Computed values

The neutral Mg vacancy (V$_{\mathrm{Mg}}$) in tetragonal MgGa$_6$Al (P4/mmm, no. 123) (32-atom cell, chemical potentials of the pure elements) was studied in PET-OMat-S (machine-learned potential), where its defect formation enthalpy ΔH$_f$ equals 0.57 eV.
A neutral interstitial Ar atom (Ar$_{\mathrm{i}}$) in tetragonal Hf$_{12}$TiAl$_3$ (P4/mmm, no. 123) (32-atom cell, chemical potentials of the pure elements) was studied in r2SCAN meta-GGA, where its defect formation enthalpy ΔH$_f$ equals 6.61 eV.
The neutral Ga vacancy (V$_{\mathrm{Ga}}$) in tetragonal ordered In$_{0.6}$Ga$_{0.4}$As$_{0.6}$Sb$_{0.4}$ (I$\bar{4}$m2, no. 119) (30-atom cell, chemical potentials of the pure elements) was studied in r2SCAN+D4, where its defect formation enthalpy ΔH$_f$ equals 2.86 eV.
Within DFT (PBEsol), a neutral Hf vacancy in Hf2ZrFe9 (R-3m) (36-atom cell, from the pure elements) is found to have a defect formation enthalpy ΔH$_f$ of 4.19 eV.
Within DFT (PBEsol), neutral interstitial Na (Na$_{\mathrm{i}}$) in tetragonal Cs$_2$NaFeBr$_6$ (I4/mmm, no. 139) (30-atom cell, chemical potentials of the pure elements) (remark: not the ground state) is found to have a defect formation enthalpy ΔH$_f$ of -1.81 eV.
Within PET-OMat-S (machine-learned potential), the neutral Zn vacancy (V$_{\mathrm{Zn}}$) (site 4 of 4) in orthorhombic ordered ZnS$_{0.5}$Se$_{0.5}$ (Pmc2$_1$, no. 26) (32-atom cell, chemical potentials of the pure elements) is found to have a defect formation enthalpy ΔH$_f$ of 3.41 eV.
Within r2SCAN meta-GGA, neutral interstitial In (In$_{\mathrm{i}}$) in triclinic In$_6$AlAs$_5$Sb$_2$ (P1, no. 1) (28-atom cell, chemical potentials of the pure elements) (remark: doubtful) is found to have a defect formation enthalpy ΔH$_f$ of 2.77 eV.
A neutral Sc vacancy in Sc3PtZn3Si2 (P31m) (27-atom cell, from the pure elements) was studied in PET-OMat-S (machine-learned potential), where its defect formation enthalpy ΔH$_f$ equals 3.37 eV.